Simulation summary

monoclinic β-Ga2O3 (C2/m) with 2.5% of the Ga atoms replaced by Mo (9.5×10²⁰ cm⁻³), ordered array of neutral impurities, 6 nearest-neighbor O, pure host's r2SCAN lattice, spin-orbit coupling neglected
functional: TASK on r2SCAN geometries
remark: not checked against measurements
calculated mean energy of the second-lowest majority-spin Mo d level in the gap (above the valence band edge): 2.86 eV
calculated bottom of the second-lowest majority-spin Mo d level in the gap (above the valence band edge): 2.85 eV
calculated top of the second-lowest majority-spin Mo d level in the gap (above the valence band edge): 2.88 eV
filling of the second-lowest majority-spin Mo d level in the gap: 100 %
share on Mo of the second-lowest majority-spin Mo d level in the gap: 79 %